First-principles data

We ran r2SCAN+rVV10 on a freestanding (-111)-oriented monoclinic ZrO$_{2}$ (P21/c) thin film with a thickness of 5 cation layers (2-by-1 cell, both faces clean) (remark: not checked against measurements) and found that its mean d(M–O_2c) at the surface is 1.98 Å, its average net atomic charge (Bader) of surface oxygen with 2 cation neighbors is -1.21 e, its mean d(M–O_3c) at the surface is 2.15 Å, its average net atomic charge (Bader) of surface oxygen with 3 cation neighbors is -1.34 e, its mean d(M–O_4c) at the surface is 2.20 Å and its average net atomic charge (Bader) of surface oxygen with 4 cation neighbors is -1.37 e.